{"compound": "free-standing HfO2 slab (parent phase: polar orthorhombic Pca21, orientation: (110), cation layers: 8)", "system": "polar axis c, with 1 HF taken up on each face per 36 Å² cell", "method": "HSE06 on r2SCAN+rVV10 geometries", "remark": "not checked against measurements; sensitive to the arrangement of H", "absolute electrostatic potential energy difference between the vacuum regions on either side of the slab [eV]": 0.00, "ionisation potential shift relative to the clean slab (measured from the bulk valence band maximum, averaged over the two faces) [eV]": 1.50}